First-principles data

When KErTe2 in R-3m is calculated with r2SCAN+rVV10, the formation energy from the elements is -1.64 eV/atom. We ran HSEsol on Cs₂AgBiBr₆ double perovskite and found that its formation energy from the elements is -1.24 eV/atom. When Mn4GeSi3 in R3 is calculated with DFT (r2SCAN), the formation energy from the elements is -0.24 eV/atom. When Sc₅Te₄Se₄ in R3m is calculated with r2SCAN+rVV10, the formation energy from the elements is -1.59 eV/atom. We ran DFT (r2SCAN) on potassium niobium oxide (KNb₁₃O₃₃) in P1 and found that its formation energy from the elements is -2.87 eV/atom. When Cu3TaSe2S2 in F-43m is calculated with DFT (r2SCAN), the formation energy from the elements is -0.66 eV/atom. We ran r2SCAN+rVV10 on Bi6O8Se in P4/mmm and found that its formation energy from the elements is -1.18 eV/atom. When Co4Ru2OsGa5 in P4/mmm is calculated with DFT (r2SCAN), the formation energy from the elements is -0.15 eV/atom. When lanthanum yttrium oxide (La₃YO₆) in R-3 is calculated with hybrid DFT (HSE06), the formation energy from the elements is -3.58 eV/atom. When calcium gallium fluoride (CaGaF₅) in C2/c is calculated with r2SCAN+rVV10, the formation energy from the elements is -3.51 eV/atom. When CuInZrSe₂S in Cmcm is calculated with r2SCAN+rVV10, the formation energy from the elements is -1.03 eV/atom. We ran r2SCANh on yttrium tantalum rhenium oxide (Y₄Ta₁₁ReO₃₆) in P1 and found that its formation energy from the elements is -3.22 eV/atom. When MgGe₃O₇ in P-1 is calculated with DFT (r2SCAN), the formation energy from the elements is -1.99 eV/atom. When NH4Mo3S6·NH3 in P1 is calculated with r2SCAN+rVV10, the formation energy from the elements is -0.64 eV/atom. When HoRhBi in P-62m is calculated with DFT (r2SCAN), the formation energy from the elements is -0.84 eV/atom. We ran r2SCAN+U+rVV10 on sodium cobalt oxide (Na₃Co₇O₁₄) in Cm and found that its formation energy from the elements is -1.25 eV/atom. When iron aluminum oxide (FeAlO₃) in R-3 is calculated with hybrid DFT (HSE06), the formation energy from the elements is -2.42 eV/atom. When K₂MoTeF₁₂ in P1 is calculated with r2SCAN+rVV10, the formation energy from the elements is -2.74 eV/atom. When TlSbO₄ in C2/c is calculated with DFT (r2SCAN), the formation energy from the elements is -1.14 eV/atom. We ran r2SCANh on Bi₄Ge₅RuO₁₈ in P1 and found that its formation energy from the elements is -1.52 eV/atom. We ran DFT (r2SCAN) on Ba₃MgAu₅ intermetallic in Pmmn and found that its formation energy from the elements is -0.77 eV/atom. We ran DFT (r2SCAN) on AuSbP₂ in I-42d and found that its formation energy from the elements is 0.14 eV/atom. When LaYRu4Si4 in P4/mmm is calculated with DFT (r2SCAN), the formation energy from the elements is -0.95 eV/atom. When strontium zinc manganese fluoride (Sr₇ZnMn₁₆F₄₈) in P3 is calculated with hybrid DFT (HSE06), the formation energy from the elements is -3.21 eV/atom.